F6InLa in Fm-3m, electron transport by HSE06 with spin–orbit coupling -> thermoelectric power (TEP) at 900 K with doping of 1e+18 per cubic centimetre -589 uV/K, thermoelectric power (TEP) at 900 K with doping of 1e+19 per cubic centimetre -391 uV/K, thermoelectric power (TEP) at 900 K with doping of 1e+20 per cubic centimetre -202 uV/K, thermoelectric power (TEP) at 900 K with doping of 1e+21 per cubic centimetre -66 uV/K